Calculations on monoclinic GdAl23TiSi5O48 (Pm) with DFT-r2SCAN (remark: the magnetic order is undecided) yield a maximum local magnetic moment of 6.80 Bohr magnetons, a Js of 0.11 T and an energy of the lowest non-ferromagnetic order relative to the ferromagnetic state of 0.0 meV per magnetic atom. Calculations on KNa(HNO3)4(NO3)2 (P1) with r2SCAN+rVV10 yield a self-trapping energy EST of a hole of 1.51 eV and a self-trapped hole level depth of 2.90 eV. Calculations on trigonal Cd2SCl2 (P-3m1) with DFT-HSE06 yield a computed band gap of 3.0 eV. With DFT-r2SCAN, we obtain for the (0001) facet of hexagonal TiV2ZnC2 (P-6m2) an E_surf of 1.8 J m⁻². Calculations on Ni3Ge2 (P63/mcm) with DFT-r2SCAN yield a ρ_calc of 8.49 g cm⁻³, an energy relative to the most stable decomposition products of 48 meV per atom, an atomisation energy per atom of 4.57 eV per atom and an electronic DOS g(EF) of 0.56 per eV per atom. With DFT-r2SCAN, we obtain for GePBr (Pnma) a formation enthalpy of -0.3 eV per atom. Calculations on TaNb2N3 (P63/mmc) with DFT-r2SCAN yield a mean atomic volume of 11 Å³ per atom. Calculations on YPt6O8 (Pm-3) with DFT-r2SCAN yield a compression modulus of 210 GPa. With DFT-r2SCAN, we obtain for Fe2TiAl (Fm-3m) a formation enthalpy of -0.3 eV per atom. With r2SCAN+rVV10, we obtain for SrLaInS4 (Pmc21) a net magnetic moment μ of 0.0 μB/atom. Calculations on monoclinic Rb2Zn2ThSeS4 (C2/c) with DFT-r2SCAN yield a formation enthalpy of -1.5 eV per atom. Calculations on orthorhombic Gd2RuO6 (P212121) with DFT-r2SCAN yield a maximum local magnetic moment of 6.86 Bohr magnetons, a Js of 1.56 T and an energy of the lowest non-ferromagnetic order relative to the ferromagnetic state of 1 meV per magnetic atom. Calculations on monoclinic KNaBiS2 (Pc) with r2SCAN+rVV10 yield a formation enthalpy of -0.9 eV per atom. With DFT-HSE06, we obtain for Ba16TiOsW6O40 (Cm) a bandgap calculated with spin–orbit coupling (SOC) of 1.72 eV, a ρ_calc of 7.02 g cm⁻³ and an energy relative to the most stable decomposition products of 15 meV per atom. With DFT-r2SCAN, we obtain for the (0001) facet of hexagonal In2Ta3S6 (P-62m) a work function Φ of 4.0 eV. With r2SCAN+rVV10, we obtain for monoclinic BaRuP2O7 (P21/c) a mean atomic volume of 13 Å³ per atom.